[DFT-PBEsol] Al2CoIr (space group P4/mmm, No. 123): volume = 12.4 Å³ per atom
[DFT-r2SCAN] MoTaTiSi6 (space group P2, No. 3): volume = 13.9 Å³ per atom
[DFT-PBE] ZnGeO3 (space group C2/c, No. 15): mean distance from the Zn site to its 6 nearest neighbours = 2.262 Å
[revPBE] GaInAl2N4 (space group P4/mmm): electron effective mass = 0.27 electron masses
[PBE+D3] InAlAsN (space group Pmm2), -1.5% biaxial strain in the (001) plane (remark: doubtful: the k-mesh, or the interpolation on it, may be too coarse): density of states within about 0.2 eV of the Fermi level = 0.268 states/eV per atom
[DFT-PBE] Al7PAs6 (space group Imm2, No. 44): formation energy = -0.50 eV per atom
[DFT-PBE] NiPdCoMn (space group Pmm2, No. 25), +2.25% biaxial strain in the (100) plane: magnetic moment = 1.57 μB per atom
[DFT-PBEsol] HfZr3Nb2N6 (space group P3m1), -0.5% biaxial strain in the (0001) plane: density of states within about 0.4 eV of the Fermi level = 0.373 states/eV per atom, mean in-plane stress, positive in tension = -2.437 GPa